Formula & System & Theory & Remark & Result \\
\hline
amorphous SiO$_2$ with 4.1×10¹⁴ OH/cm² & reaction O-H* + MoO2Cl2 → O-MoO2Cl* + HCl at a full inhibitor layer of bis(dimethylamino)dimethylsilane (bound by SiMe2(NMe2)2 + H* → SiC4H12N* + C2H7N; 2.1 per nm²), cell footprint 1.45 nm², gas pressure set to 10 Pa & transition-state theory on r2SCAN+rVV10 & not checked against measurements; one patch of a glass that a learned potential made; the slab has a lower form; with estimated vibrations & Arrhenius activation energy of the reaction from the adsorbed state (400 °C) 0.86 eV; log10 of the prefactor of the reaction from the adsorbed state in s⁻¹ (400 °C) 13.2; log10 of the rate constant of the reaction from the adsorbed state in s⁻¹ (400 °C) 6.8; log10 of the reverse rate constant in s⁻¹ (400 °C) 11.2; log10 of the reaction probability per collision (400 °C) -4.3 \\
a-Si$_3$N$_4$ with 4.3 NH$_2$/nm² and 4.3 NH/nm² & reaction N-H* + WF6 → N-WF5* + HF at a full inhibitor layer of acetic acid (bound by AcOH + NH2* → C2H3O2* + NH3; 4.3 per nm²), less one molecule per cell,, cell footprint 1.16 nm², gas pressure set to 10 Pa & transition-state theory on r2SCAN+rVV10 & not checked against measurements; its edge-sharing tetrahedra may be unusually reactive; one patch of a glass that a learned potential made; the slab has a lower form; with estimated vibrations & Arrhenius activation energy of the reaction from the adsorbed state (400 °C) 1.24 eV; log10 of the prefactor of the reaction from the adsorbed state in s⁻¹ (400 °C) 13.3; log10 of the rate constant of the reaction from the adsorbed state in s⁻¹ (400 °C) 3.9; log10 of the reverse rate constant in s⁻¹ (400 °C) 2.6; Arrhenius activation energy of desorption of the gaseous product (400 °C) 0.61 eV; log10 of the prefactor of desorption of the gaseous product in s⁻¹ (400 °C) 15.3 \\